DFT results

| Formula | Symmetry | System | Functional | 50% thermal conductivity accumulation frequency at 100 nm grain size [cm-1] | 90% thermal conductivity accumulation frequency at 100 nm grain size [cm-1] |
|---|---|---|---|---|---|
| IrSb<sub>2</sub> | P2<sub>1</sub>/c, No. 14 | calculated at 300 K | r2SCAN | 78 | 141 |